First-principles data

transition-state theory on HSE06-D3(BJ)//r2SCAN+rVV10 with a ωB97M-V cluster correction run on SiO₂(101) (α-cristobalite, 4.9 single silanols/nm²), reaction O-H* + SiH2I2 → O-SiHI2* + H2 (first ligand exchange), lateral cell size 1.63 nm² (remark: r2SCAN+rVV10 missed its lab check on barriers) finished: log10 of the reaction rate per free site (s⁻¹) from the gas phase at 1 Torr and 100 °C = -12.3, log10 of the reaction rate per free site (s⁻¹) from the gas phase at 1 Torr and 200 °C = -9.7, log10 of the reaction rate per free site (s⁻¹) from the gas phase at 1 Torr and 300 °C = -8.0, log10 of the reaction rate per free site (s⁻¹) from the gas phase at 1 Torr and 400 °C = -6.8, common logarithm of the rate coefficient in s⁻¹ for reaction from the adsorbed state at T = 100 °C = -9.1, common logarithm of the rate coefficient in s⁻¹ for reaction from the adsorbed state at T = 200 °C = -4.7
transition-state theory on rev-vdW-DF2//r2SCAN+rVV10 run on Cl-covered Si(110), reaction SiH4(g) + Cl* → H* + SiH3Cl(g) (exchange with a surface group; the two bonds swap partners) at a surface Si atom, lateral cell area of 1.25 nm² (remark: not checked against measurements; includes the strain of a crowded layer) finished: log10 of the reaction rate per free site in s⁻¹ from the gas at 1 Torr and 400 °C = -13.4, log10 of the reaction rate per free site in s⁻¹ from the gas at 1 Torr and 600 °C = -9.8, log10 of the reaction rate per free site in s⁻¹ from the gas at 1 Torr and 800 °C = -7.4, log10 of the reaction rate per free site in s⁻¹ from the gas at 1 Torr and 1000 °C = -5.8